First-principles data

## monoclinic NiV<sub>2</sub>O<sub>6</sub> (space group C2/c, #15)
DFT (LDA) results
net moment: 0.22 μB per atom

## hexagonal Mn<sub>4</sub>GaC<sub>2</sub>As (space group P-6m2, #187)
DFT (PBEsol) results
net moment: 0.80 μB per atom

## orthorhombic YNiO<sub>3</sub>(100) slab (space group Pnma, #62), t<sub>film</sub> = 8.2 Å
DFT (r2SCAN) results
net moment: 0.20 μB per atom

## rhombohedral Eu<sub>2</sub>PBr(10-10) slab (space group R-3m, #166), t<sub>film</sub> = 6.1 Å
DFT (PBEsol) results
net moment: 3.50 μB per atom